At the r²SCAN+U level, Li3MnTeO6 in C2, No. 5 shows a heat of formation of -1.92 eV atom⁻¹. At the r²SCAN+rVV10 level, Cs2Th2Se5 in Cmce shows a ⟨q_Bader⟩(Cs) of 0.78 e, a ⟨q_Bader⟩(Th) of 2.22 e and a ⟨q_Bader⟩(Se) of -1.20 e. At the r²SCAN+U level, KLiWF6 in C2/c, No. 15 shows an unsigned on-site spin magnetic moment (W, w/ SOC) of 0.91 μB and a total spin magnetization with SOC of 1.95 μB per formula unit. According to r2SCAN meta-GGA, W3Rh5 in Cmmm, No. 65 has an interband contribution to ε_2 at 0.5 eV of 93, an interband contribution to ε_2 at 0.75 eV of 70, an interband contribution to ε_2 at 1 eV of 71, an interband contribution to ε_2 at 1.25 eV of 64, an interband contribution to ε_2 at 1.5 eV of 56 and an interband contribution to ε_2 at 2 eV of 41. According to r2SCAN meta-GGA, CaZr4S8 in R-3m, No. 166 has a shear modulus G of 32.1 GPa, an elastic modulus of 77.9 GPa, a Poisson ratio (ν) of 0.21, a theoretical density of 3.57 g cm⁻³, a bulk modulus −V(∂P/∂V) of 40.0 GPa and a universal anisotropic index of 1.5. At the r2SCAN meta-GGA level, Dy3NiAlS7 in P63, No. 173 shows a μ_net without 4f moments of 0.00 μB per formula unit. At the r²SCAN+rVV10 level, MnSn2Se3 in Pnma, No. 62 shows an E_hull of 96 meV atom⁻¹, an atomization energy per atom of 3.62 eV atom⁻¹, a theoretical density of 5.45 g cm⁻³ and a formation energy with SOC of -0.525 eV atom⁻¹. According to r2SCAN meta-GGA, Ag8Te in I4/mmm has a DOS at E_F of 0.27 per eV per atom. According to r²SCAN+rVV10, RbLiNd2S4 in Cmcm, No. 63 has a c-axis hole mass m_h,c of 0.76 m₀, a m*_h,a of 2.6 m₀ and an effective mass of holes in the b direction of 5.4 m₀. At the r2SCAN meta-GGA level, Nb4MoMn in P4/mmm, No. 123 shows a reflectance at 450 nm of 61 %, a reflectance at 550 nm of 62 %, a reflectance at 633 nm of 63 % and a reflectance at 650 nm of 63 %. At the r2SCAN meta-GGA level, TaAlGe in Fdd2, No. 43 shows an interband contribution to ε_2 at 3 eV of 14 and an interband contribution to ε_2 at 5 eV of 19. At the r²SCAN+rVV10 level, Ba3PS in P21/m shows an elastic stiffness constant C44 of 10.3 GPa, an elastic stiffness constant C55 of 10.9 GPa, an elastic stiffness constant C66 of 10.0 GPa, an elastic stiffness constant C15 of 2.2 GPa, an elastic stiffness constant C25 of 1.3 GPa and an elastic stiffness constant C35 of 5.8 GPa. At the r²SCAN+rVV10 level, K2BaSrCl6 in P21/c, No. 14 shows an atomic volume of 32.6 Å3/atom. At the r²SCAN+U level, Mg6CrVO8 in P4/mmm, No. 123 shows a maximum sphere-projected spin moment of 3.18 μB. At the r²SCAN+rVV10 level, Na3BaEu2BiSb2 in Amm2, No. 38 shows an effective mass of electrons along the crystallographic a axis of 0.12 m₀, an electron effective mass along c of 0.86 m₀ and an effective mass of electrons along the crystallographic b axis of 1.4 m₀. According to r²SCAN shifted to the HSE06 gap, Nb2Rh2InSb in I-42d, No. 122 has a calculated E_onset − E_g of 0.32 eV, an energy at which direct absorption first reaches 10 per micrometre of 1.75 eV, a direct optical absorption coefficient α at λ = 589 nm of 34 per μm and an ideal solar cell efficiency for a 0.5 μm thick absorber with direct absorption only of 23.9 %.